DFT results

Q: What does ωB97M(2)//PBE0-D3(BJ) give for the gas-phase reaction V(NEt2)4 → V(NEt2)3 + NEt2 (remark: not checked against measurements)?
A: The enthalpy of bond dissociation at 298 K is 308.9 kJ mol⁻¹.

Q: What does DFT (PBEsol) give for the indium interstitial in wurtzite ZnO (P6_3mc) (at the energy minimum of the migration path) (remark: depends on the cell's size; not checked against measurements)?
A: The lowest principal value of the force dipole tensor at defect charge q = +3, Fermi level at the top of the valence band (positive when it dilates the crystal) is 21.0 eV, the median eigenvalue of P_ij for q = +3 and E_F = E_v (positive = lattice expansion) is 25.1 eV and the P_max(q = +3, E_F = E_VBM), largest eigenvalue of the elastic dipole tensor (positive = expansion) is 27.0 eV.

Task: estimate the DFT (PBEsol) result for substitutional W on the Mo site at an edge dislocation with a ⟨100⟩ Burgers vector in cubic Mo (Im-3m) (b = ⟨100⟩, line direction ⟨011⟩, slip plane (011), defect spacing of 8.9 Å along the line) (remark: the same calculation in r2SCAN missed its lab check in other metals; only the best place tried, as it's hardly bound or is repelled).
Answer: dislocation binding energy E_b (E_b > 0 means attraction) 0.00 eV

Q: What does r2SCAN with HSE06 band edges give for W on C's site in 3C-SiC (F-43m) (remark: a charge may not be stable; a further charge may be stable)?
A: The q_max (stable charge states) is 4 e.